CoNiAu₂Sn₈ [I4/mmm, no. 139] / DFT-LDA (remark: doubtful) / alloy formation enthalpy from the P4/mmm parent compounds NiAuSn₄ and CoAuSn₄: -1.853 meV atom⁻¹